DFT results

## Y2VGa6 in P-3m1
r²SCAN results
remark: metallic, and in good metals electrons carry most of the heat
B/G: 1.83
longitudinal elastic wave velocity (v_l): 4.83 km s⁻¹
sound velocity v_T (shear mode): 2.72 km s⁻¹
average acoustic velocity: 3.03 km s⁻¹
Debye temperature θ_D: 340 K
theoretical minimum κ_L: 0.81 W/(m·K)

## ScZrCoNi in F-43m, no. 216
r²SCAN results
remark: metallic, and in good metals electrons carry most of the heat
B/G: 1.98
longitudinal elastic wave velocity (v_l): 5.54 km s⁻¹
sound velocity v_T (shear mode): 3.04 km s⁻¹
average acoustic velocity: 3.39 km s⁻¹
Debye temperature θ_D: 400 K
theoretical minimum κ_L: 1.0 W/(m·K)

## Y4IrSi3 in Pmm2, no. 25
r²SCAN results
remark: metallic, and in good metals electrons carry most of the heat
B/G: 1.90
longitudinal elastic wave velocity (v_l): 5.20 km s⁻¹
sound velocity v_T (shear mode): 2.89 km s⁻¹
average acoustic velocity: 3.22 km s⁻¹
Debye temperature θ_D: 343 K
theoretical minimum κ_L: 0.78 W/(m·K)

## NiPdZnIn in F-43m
r²SCAN results
remark: metallic, and in good metals electrons carry most of the heat
B/G: 6.59
longitudinal elastic wave velocity (v_l): 4.25 km s⁻¹
sound velocity v_T (shear mode): 1.51 km s⁻¹
average acoustic velocity: 1.72 km s⁻¹
Debye temperature θ_D: 209 K
theoretical minimum κ_L: 0.67 W/(m·K)

## Na2MgAlF7 in Imma, no. 74
r²SCAN results
B/G: 1.58
longitudinal elastic wave velocity (v_l): 6.64 km s⁻¹
sound velocity v_T (shear mode): 3.89 km s⁻¹
average acoustic velocity: 4.31 km s⁻¹
Debye temperature θ_D: 567 K
theoretical minimum κ_L: 1.6 W/(m·K)

## Fe4TeSe3 in Amm2
r²SCAN+rVV10 results
B/G: 1.44
longitudinal elastic wave velocity (v_l): 3.04 km s⁻¹
sound velocity v_T (shear mode): 1.83 km s⁻¹
average acoustic velocity: 2.02 km s⁻¹
Debye temperature θ_D: 214 K
theoretical minimum κ_L: 0.47 W/(m·K)

## Ir4CuGa3 in I4/mmm, no. 139
r²SCAN results
remark: metallic, and in good metals electrons carry most of the heat
B/G: 2.46
longitudinal elastic wave velocity (v_l): 4.93 km s⁻¹
sound velocity v_T (shear mode): 2.53 km s⁻¹
average acoustic velocity: 2.83 km s⁻¹
Debye temperature θ_D: 354 K
theoretical minimum κ_L: 0.98 W/(m·K)

## ZnNi2O3(O2) in C2/m, no. 12
r²SCAN+U results
remark: metallic, and in good metals electrons carry most of the heat
B/G: 1.96
longitudinal elastic wave velocity (v_l): 4.30 km s⁻¹
sound velocity v_T (shear mode): 2.37 km s⁻¹
average acoustic velocity: 2.64 km s⁻¹
Debye temperature θ_D: 334 K
theoretical minimum κ_L: 0.91 W/(m·K)

## SrZn2AlSn in I4mm, no. 107
r²SCAN results
remark: metallic, and in good metals electrons carry most of the heat
B/G: 1.86
longitudinal elastic wave velocity (v_l): 4.19 km s⁻¹
sound velocity v_T (shear mode): 2.34 km s⁻¹
average acoustic velocity: 2.61 km s⁻¹
Debye temperature θ_D: 275 K
theoretical minimum κ_L: 0.62 W/(m·K)

## MgZrIr2 in Fm-3m, no. 225
r²SCAN results
remark: metallic, and in good metals electrons carry most of the heat
B/G: 2.05
longitudinal elastic wave velocity (v_l): 5.01 km s⁻¹
sound velocity v_T (shear mode): 2.72 km s⁻¹
average acoustic velocity: 3.03 km s⁻¹
Debye temperature θ_D: 357 K
theoretical minimum κ_L: 0.91 W/(m·K)

## Y2Ru2Zn3 in C2/m, no. 12
r²SCAN results
remark: metallic, and in good metals electrons carry most of the heat
B/G: 3.25
longitudinal elastic wave velocity (v_l): 4.42 km s⁻¹
sound velocity v_T (shear mode): 2.07 km s⁻¹
average acoustic velocity: 2.33 km s⁻¹
Debye temperature θ_D: 261 K
theoretical minimum κ_L: 0.67 W/(m·K)

## Sc6Mg23 in Fm-3m, no. 225
r²SCAN results
remark: metallic, and in good metals electrons carry most of the heat
B/G: 1.88
longitudinal elastic wave velocity (v_l): 6.05 km s⁻¹
sound velocity v_T (shear mode): 3.38 km s⁻¹
average acoustic velocity: 3.76 km s⁻¹
Debye temperature θ_D: 392 K
theoretical minimum κ_L: 0.87 W/(m·K)